| crystal | space group | system | theory | remark | result |
|---|---|---|---|---|---|
| bare Cu(111) versus amorphous HfO2 with 6.7 OH per nm² | - | initial uptake of dichlorobis(cyclopentadienyl)hafnium after the inhibitor acetylacetone (enol) (100 Pa; a layer with a one-molecule gap in each cell wherever it stays), precursor at 10 Pa | transition-state theory on rev-vdW-DF2//r2SCAN+rVV10 (no better than guessing on published processes) | this method missed its lab check on sticking probabilities; first steps on ideal surfaces, not a film's selectivity; one patch of a glass that a learned potential made; the limits are for a further step that takes 1 s or no time; this approach missed its lab check on selectivity; uptake on Cu(111) is rough; uptake on HfO2 may be too low | minimum log10 ratio of the uptake rate on Cu(111) to that on HfO₂ at 150 °C 2.2; minimum log10 ratio of the uptake rate on Cu(111) to that on HfO₂ at 250 °C 0.1; upper bound of log_10(r_Cu(111)/r_HfO₂), r = uptake rate, at 150 °C 16.1; upper bound of log_10(r_Cu(111)/r_HfO₂), r = uptake rate, at 250 °C 15.4 |
| wurtzite zinc monoxide | P6₃mc | V_Zn, charge 0, spin 1, about Cs symmetry, nucleus: Zn with 4 O at 1.94 to 2.00 Å, 2.0 Å from the atom with the most spin, mean of 2 alike, the lower in isotropic coupling's size of 2 such | HSE06 | the isotropic part lacks core polarization | ⁶⁷Zn isotropic hyperfine interaction A_iso -8.91 MHz; axial component (A∥ − A_iso)/2 of the ⁶⁷Zn hyperfine tensor -0.81 MHz |
| the gas-phase dissociation IrO(OH)2⁻ → IrO(OH) + OH⁻ | - | - | ωB97M-V//ωB97X-D3(BJ) | not checked against measurements; a ground state's spin is unsure | 0 K dissociation energy 3.09 eV |
| gaseous MoCl(CO)3 | - | name: tricarbonylchloromolybdenum | binary-encounter-Bethe (BEB) theory on Hartree-Fock orbitals with an ωB97M-V threshold | not checked against measurements; Hartree-Fock's electronic state may differ from DFT's | k_ion (Maxwellian electrons, k_BT = 2 eV) 3.7e-16 m³/s; k_ion (Maxwellian electrons, k_BT = 3 eV) 2.8e-15 m³/s; k_ion (Maxwellian electrons, k_BT = 5 eV) 1.8e-14 m³/s; k_ion (Maxwellian electrons, k_BT = 10 eV) 9.4e-14 m³/s |